Simulation summary

Crystal  Space group  Method  Result
Na₂SbF₅  P2₁2₁2₁, No. 19  DFT-r2SCAN  first-neighbor distance r(Sb–F) 2.01 angstrom; first-neighbor distance r(Na–F) 2.23 angstrom
Zr₂InN  R-3m, No. 166  DFT-r2SCAN  first-neighbor distance r(Zr–N) 2.27 angstrom; first-neighbor distance r(Zr–In) 3.13 angstrom
Sr₂MnNbO₆  I4/mmm, No. 139  r2SCAN+U  first-neighbor distance r(Mn–O) 1.91 angstrom; first-neighbor distance r(Nb–O) 1.96 angstrom; first-neighbor distance r(Sr–O) 2.76 angstrom
SrCaSiO₄  P2₁/m, No. 11  DFT-r2SCAN  first-neighbor distance r(Si–O) 1.62 angstrom; first-neighbor distance r(Ca–O) 2.32 angstrom; first-neighbor distance r(Sr–O) 2.49 angstrom
Ta2WMo8  C2/m  DFT-r2SCAN  smallest molybdenum–molybdenum separation d_min 2.71 angstrom; first-neighbor distance r(W–Mo) 2.72 angstrom; first-neighbor distance r(Ta–Mo) 2.75 angstrom
Ba₂PdThO₆  Fm-3m, No. 225  DFT-r2SCAN  first-neighbor distance r(Pd–O) 2.01 angstrom; first-neighbor distance r(Th–O) 2.25 angstrom; first-neighbor distance r(Ba–O) 3.01 angstrom
Y₃BiRu₄O₁₄  R-3m, No. 166  DFT-r2SCAN  first-neighbor distance r(Ru–O) 2.00 angstrom; first-neighbor distance r(Y–O) 2.19 angstrom; first-neighbor distance r(Bi–O) 2.27 angstrom
V₂Ni₄Pt₃  C2/m, No. 12  DFT-r2SCAN  smallest nickel–nickel separation d_min 2.53 angstrom; first-neighbor distance r(Ni–Pt) 2.53 angstrom; first-neighbor distance r(V–Pt) 2.54 angstrom